Computed values

[r²SCAN] Rb2LuIrO6 (Fm-3m, no. 225): volume = 14.0 Å³/atom
[r2SCAN+rVV10] CaPbSnGeTe4 (Pmmm, no. 47): volume = 31.3 Å³/atom